Calculated properties

Formula, Space group, Theory, Remark, Net magnetic moment [μB per atom]
monoclinic TaV2Te6, C2/m, r2SCAN+rVV10, -, 0.00
trigonal Ni2Cu, P-3m1, r2SCAN meta-GGA, -, 0.42
VSb7As24Te48, Cm, r2SCAN+rVV10, the magnetic order is undecided, 0.03
trigonal InGeS3, P-31m, r2SCAN meta-GGA, -, 0.00
orthorhombic Cu2SnTe2S, Cmc21, HSE06+D3, -, 0.00
monoclinic Ti4C3, C2/m, r2SCAN meta-GGA, -, 0.00
monoclinic Bi11SnF36, C2, r2SCAN0, the magnetic order is undecided, 0.02
rhombohedral LaBi3Te6, R3m, HSE06 hybrid DFT, -, 0.00
tetragonal CaMg2F6, P42/mnm, r2SCAN meta-GGA, -, 0.00
rhombohedral CaNbF6, R-3m, r2SCAN meta-GGA, the magnetic order is undecided, 0.12
monoclinic Bi8In3Nb4SbO28, P2/m, HSE06 hybrid DFT, -, 0.00
DySe2, P4/nmm, r2SCAN+rVV10, 4f moments left out, 0.00
trigonal Ni2Te, P-3m1, DFT-LDA, -, 0.00
ZrNiHg, Cmcm, r2SCAN meta-GGA, -, 0.00
cubic PtInSn, F-43m, r2SCAN meta-GGA, -, 0.00
Ca3Ti2O7, I4/mmm, r2SCAN meta-GGA, -, 0.00